DFT results

formula  case  functional  remark  EB(Ti 2p, with defect) − EB(Ti 2p, same atom without defect) [eV]
TiN(001)/amorphous Al2O3/TiN(001)  Ti atom (bonded to 5 N at 2.02 to 2.21 Å; 2.2 Å from the defect's centre; in the electrode's outer plane) at an O vacancy (2.2 Å into the amorphous Al2O3 from the electrode's outer plane) in a stack  r2SCAN ΔSCF  atoms' shifts narrowly missed their lab check; one small model of the interface; the stack has a lower, rebuilt form  -0.06